Computed values

Crystal; Case; Functional; Remark; In 1s binding energy shift without final-state effects, relative to the In average in the defect-free film [eV]; Defect-induced initial-state shift in the In 1s binding energy of the same atom [eV]
amorphous phase of In-Ga-Zn-O with 1:3:6 cation stoichiometry; "In atom (bonded to 5 O; 3.85 Å from the defect) at an O vacancy (charge +2; the missing O was bonded to 1 Ga and 3 Zn; nearest metals Zn at 2.2 Å, Ga at 2.5 Å, Zn at 2.6 Å, Zn at 2.7 Å and Zn at 3.4 Å)"; r2SCAN; "not checked against measurements; a learned potential made the glass; without the cell's charged background, about 0.2 eV higher per unit of positive charge; with the core hole its sign may differ"; 0.38; 0.17
am-InGaZnO4; "In atom (bonded to 5 O; to 6 O without the defect; 2.46 Å from the defect) at an O vacancy holding one H (charge -1; as H on metal; the missing O was bonded to 2 In and 2 Zn; nearest metals In at 2.0 Å, Zn at 2.0 Å, In at 2.5 Å, Zn at 2.8 Å and Ga at 3.6 Å)"; r2SCAN; "not checked against measurements; a learned potential made the glass; it may ionize in a larger cell; metals trap two of the electrons, and in HSE06 such forms are almost never as stable as charge +1; without the cell's charged background, about 0.2 eV higher per unit of positive charge; with the core hole its sign may differ"; -0.04; 0.54
amorphous phase of In-Ga-Zn-O with 2:2:1 cation stoichiometry; "In atom (with a share of the trapped electrons; neighbours O at 2.15, 2.19, 2.20 and 2.20 Å; nearest metal Ga at 2.57 Å; 2.91 Å from the defect) at interstitial H (charge -1; as a hydroxyl; nearest metals Ga at 2.3 Å, In at 2.7 Å, Ga at 2.9 Å, In at 2.9 Å and Ga at 2.9 Å)"; r2SCAN; "not checked against measurements; a learned potential made the glass; metals trap two of the electrons, and in HSE06 such forms are almost never as stable as charge +1; without the cell's charged background, about 0.2 eV higher per unit of positive charge; with the core hole its sign may differ"; 0.07; -0.20
amorphous InGaO_x (In/Ga = 3/1); "In atom (bonded to 6 O; to 7 O without the defect; 3.61 Å from the defect) at an O vacancy holding one H (charge -1; as H on metal; the missing O was bonded to 1 In and 2 Ga; nearest metals Ga at 1.8 Å, In at 2.0 Å, Ga at 2.7 Å, Ga at 3.0 Å and Ga at 3.5 Å)"; r2SCAN; "not checked against measurements; a learned potential made the glass; it may ionize in a larger cell; metals trap two of the electrons, and in HSE06 such forms are almost never as stable as charge +1; without the cell's charged background, about 0.2 eV higher per unit of positive charge; with the core hole its sign may differ"; -0.14; 0.10
amorphous InZnO_x (In/Zn = 2/1); "In atom (bonded to 6 O; 2.57 Å from the defect) at interstitial H (charge -1; as a hydroxyl; nearest metals Zn at 2.2 Å, In at 2.6 Å, Zn at 2.9 Å, In at 3.1 Å and In at 3.1 Å)"; r2SCAN; "not checked against measurements; a learned potential made the glass; the structure isn't a minimum in HSE06; it may ionize in a larger cell; metals trap two of the electrons, and in HSE06 such forms are almost never as stable as charge +1; includes a lasting rearrangement of the glass; without the cell's charged background, about 0.2 eV higher per unit of positive charge; with the core hole its sign may differ"; -0.07; -0.08
amorphous In-Ga-Zn oxide (In:Ga:Zn = 3:2:1); "In atom (bonded to 6 O; 2.69 Å from the defect) at interstitial H (charge +1; as a hydroxyl; nearest metals In at 2.5 Å, In at 2.7 Å, In at 2.7 Å, In at 2.9 Å and Ga at 2.9 Å)"; r2SCAN; "not checked against measurements; a learned potential made the glass; without the cell's charged background, about 0.2 eV higher per unit of positive charge; with the core hole its sign may differ"; -0.16; 0.24
amorphous phase of In-Ga-Zn-O with 3:1:1 cation stoichiometry; "In atom (bonded to 4 O and 1 H; to 5 O without the defect; 1.91 Å from the defect) at an O vacancy holding one H (charge +1; as H on metal; the missing O was bonded to 1 In and 3 Zn; nearest metals In at 2.0 Å, Zn at 2.1 Å, Zn at 2.2 Å, Zn at 2.7 Å and Zn at 3.2 Å)"; r2SCAN; "not checked against measurements; a learned potential made the glass; without the cell's charged background, about 0.2 eV higher per unit of positive charge; with the core hole its sign may differ"; 0.86; 0.42
amorphous In-Ga-Zn oxide (In:Ga:Zn = 2:1:2); "In atom (neighbours O at 2.11, 2.16, 2.16, 2.33 and 2.37 Å; H at 1.81 Å; nearest metal Zn at 3.00 Å; 1.81 Å from the defect) at interstitial H (charge -1; as H on metal; nearest metals In at 1.8 Å, In at 2.0 Å, In at 3.0 Å, Ga at 3.0 Å and Zn at 3.2 Å)"; r2SCAN; "not checked against measurements; a learned potential made the glass; usually not the lowest form at this charge; without the cell's charged background, about 0.2 eV higher per unit of positive charge; with the core hole its sign may differ"; -0.04; -0.53